When gaseous Mn(OH)2 (name: dihydroxomanganese) is calculated with ωB97X-D3(BJ), the Hirshfeld atomic charge of Mn is 0.60 e, the Hirshfeld group charge of each hydroxido ligand is -0.30 e, the Hirshfeld spin density on Mn is 4.74 and the integrated spin density per hydroxyl ligand (Hirshfeld partitioning) is 0.13.
We ran ωB97X-D3(BJ) on gaseous Mn(CO)5 (name: pentacarbonylmanganese) and found that its Hirshfeld atomic charge of Mn is -0.04 e, its least positive net Hirshfeld charge on one coordinated CO is -0.03 e, its most positive Hirshfeld charge on a single CO ligand is 0.02 e, its Hirshfeld spin density on Mn is 0.60, its minimum Hirshfeld spin population on a single CO ligand is 0.00 and its highest Hirshfeld spin density on any one CO ligand is 0.10.
When gaseous MnF (name: manganese monofluoride) is calculated with ωB97X-D3(BJ), the Hirshfeld atomic charge of Mn is 0.38 e, the Hirshfeld atomic charge of F is -0.38 e, the Hirshfeld spin density on Mn is 5.84 and the Hirshfeld spin density on F is 0.16.
We ran ωB97X-D3(BJ) on gaseous Mn(allyl)2⁺ (quintet, rearranged, cation of: bis(allyl)manganese) and found that its Hirshfeld atomic charge of Mn is 0.55 e and its Hirshfeld spin density on Mn is 4.06.
When gaseous Mn(OH)⁺ (sextet, cation of: hydroxomanganese) is calculated with ωB97X-D3(BJ), the Hirshfeld atomic charge of Mn is 1.12 e, the Hirshfeld charge on the hydroxyl group is -0.12 e, the Hirshfeld spin density on Mn is 4.73 and the Hirshfeld fragment spin population ρ_spin of the hydroxo ligand is 0.27.
When gaseous MnMe(CO)4 (name: tetracarbonyl(methyl)manganese) is calculated with ωB97X-D3(BJ), the Hirshfeld atomic charge of Mn is 0.07 e, the Hirshfeld charge of the methyl ligand is -0.15 e, the least positive net Hirshfeld charge on one coordinated CO is -0.02 e and the most positive Hirshfeld charge on a single CO ligand is 0.05 e.
When gaseous MnF4⁻ (quintet, anion of: manganese tetrafluoride) is calculated with ωB97X-D3(BJ), the Hirshfeld atomic charge of Mn is 0.44 e, the net charge on each F atom from Hirshfeld population analysis is -0.36 e, the Hirshfeld spin density on Mn is 3.68 and the Hirshfeld ρs per F atom is 0.08.
We ran ωB97X-D3(BJ) on gaseous MnOCl⁻ (sextet, anion of: chlorooxomanganese) and found that its Hirshfeld atomic charge of Mn is 0.15 e, its Hirshfeld atomic charge of O is -0.67 e, its Hirshfeld atomic charge of Cl is -0.47 e, its Hirshfeld spin density on Mn is 4.66, its Hirshfeld spin density on O is 0.24 and its Hirshfeld spin density on Cl is 0.10.
We ran ωB97X-D3(BJ) on gaseous Mn(allyl)2 (name: bis(allyl)manganese) (remark: a ground state's spin is unsure) and found that its Hirshfeld atomic charge of Mn is 0.25 e, its least positive Hirshfeld charge on one allyl ligand is -0.17 e, its most positive Hirshfeld charge on one allyl ligand is -0.08 e, its Hirshfeld spin density on Mn is 3.10, its lowest Hirshfeld spin population on one allyl ligand is -0.11 and its highest Hirshfeld spin population on one allyl ligand is 0.
We ran ωB97X-D3(BJ) on gaseous Mn(MeCp)(CO)2⁻ (doublet, anion of: dicarbonyl(methylcyclopentadienyl)manganese) and found that its Hirshfeld atomic charge of Mn is -0.03 e, its MeCp Hirshfeld charge is -0.32 e, its Hirshfeld fragment charge of each CO ligand is -0.32 e, its Hirshfeld spin density on Mn is 1.30, its sum of Hirshfeld atomic spin populations over the methylcyclopentadienyl (MeCp) ligand is 0.05 and its spin population per CO ligand (Hirshfeld) is -0.18.
We ran ωB97X-D3(BJ) on gaseous MnI(CO)4⁺ (sextet, cation of: tetracarbonyliodomanganese) (remark: a ground state's spin is unsure) and found that its Hirshfeld atomic charge of Mn is 0.32 e, its Hirshfeld atomic charge of I is -0.14 e, its Hirshfeld fragment charge of each CO ligand is 0.20 e, its Hirshfeld spin density on Mn is 4.51, its Hirshfeld spin density on I is 0.23 and its spin population per CO ligand (Hirshfeld) is 0.07.
We ran ωB97X-D3(BJ) on gaseous Mn(CO)4⁺ (quintet, cation of: tetracarbonylmanganese) (remark: a ground state's spin is unsure) and found that its Hirshfeld atomic charge of Mn is 0.25 e, its Hirshfeld fragment charge of each CO ligand is 0.19 e, its Hirshfeld spin density on Mn is 3.68 and its spin population per CO ligand (Hirshfeld) is 0.08.
When gaseous MnCl3 (name: manganese trichloride) is calculated with ωB97X-D3(BJ), the Hirshfeld atomic charge of Mn is 0.46 e, the algebraically smallest Hirshfeld charge of an individual chlorine atom is -0.17 e, the highest Hirshfeld charge on any Cl atom is -0.12 e, the Hirshfeld spin density on Mn is 3.81, the minimum Hirshfeld spin population on any Cl atom is 0.04 and the maximum Hirshfeld atomic spin population for Cl is 0.07.
We ran ωB97X-D3(BJ) on gaseous MnO2F⁺ (quartet, rearranged, cation of: fluorodioxomanganese) and found that its Hirshfeld atomic charge of Mn is 0.93 e, its algebraically smallest Hirshfeld charge of an individual oxygen atom is 0.14 e, its highest Hirshfeld charge on any O atom is 0.15 e, its Hirshfeld atomic charge of F is -0.23 e, its Hirshfeld spin density on Mn is 4.64 and its minimum Hirshfeld spin population on any O atom is -0.93.
We ran ωB97X-D3(BJ) on gaseous Mn(O2CH)2⁺ (quintet, cation of: bis(formato)manganese) and found that its Hirshfeld atomic charge of Mn is 0.84 e, its Hirshfeld charge on each formato ligand is 0.08 e, its Hirshfeld spin density on Mn is 3.90 and its Hirshfeld spin population on each formato ligand is 0.05.
We ran ωB97X-D3(BJ) on gaseous MnS⁺ (quintet, cation of: manganese monosulfide) and found that its Hirshfeld atomic charge of Mn is 0.95 e, its Hirshfeld atomic charge of S is 0.04 e, its Hirshfeld spin density on Mn is 4.68 and its Hirshfeld spin density on S is -0.68.
When gaseous Mn(OAc)⁺ (sextet, cation of: (acetato)manganese) is calculated with ωB97X-D3(BJ), the Hirshfeld atomic charge of Mn is 1.04 e, the Hirshfeld charge on the acetato ligand is -0.04 e, the Hirshfeld spin density on Mn is 4.76 and the Hirshfeld spin population on the acetato ligand is 0.24.
We ran ωB97X-D3(BJ) on gaseous MnMe⁺ (sextet, cation of: methylmanganese) and found that its Hirshfeld atomic charge of Mn is 0.97 e, its Hirshfeld charge of the methyl ligand is 0.03 e, its Hirshfeld spin density on Mn is 4.97 and its integrated Hirshfeld spin density on the methyl group is 0.03.
When gaseous MnH(CO)5⁻ (doublet, anion of: pentacarbonylhydridomanganese) is calculated with ωB97X-D3(BJ), the Hirshfeld atomic charge of Mn is -0.15 e, the Hirshfeld atomic charge of H is -0.07 e, the least positive net Hirshfeld charge on one coordinated CO is -0.21 e, the most positive Hirshfeld charge on a single CO ligand is -0.14 e, the Hirshfeld spin density on Mn is 0.34 and the Hirshfeld spin density on H is 0.00.
When gaseous MnMe(CO)⁺ (sextet, cation of: carbonyl(methyl)manganese) is calculated with ωB97X-D3(BJ), the Hirshfeld atomic charge of Mn is 0.79 e, the Hirshfeld charge of the methyl ligand is -0.07 e, the charge on the carbonyl ligand from Hirshfeld population analysis is 0.28 e, the Hirshfeld spin density on Mn is 4.88, the integrated Hirshfeld spin density on the methyl group is 0.06 and the Hirshfeld spin on the bound CO is 0.06.
When gaseous MnMe (name: methylmanganese) is calculated with ωB97X-D3(BJ) (remark: a ground state's spin is unsure), the Hirshfeld atomic charge of Mn is 0.29 e, the Hirshfeld charge of the methyl ligand is -0.29 e, the Hirshfeld spin density on Mn is 5.82 and the integrated Hirshfeld spin density on the methyl group is 0.18.
When gaseous MnF2 (name: manganese difluoride) is calculated with ωB97X-D3(BJ), the Hirshfeld atomic charge of Mn is 0.69 e, the net charge on each F atom from Hirshfeld population analysis is -0.35 e, the Hirshfeld spin density on Mn is 4.78 and the Hirshfeld ρs per F atom is 0.11.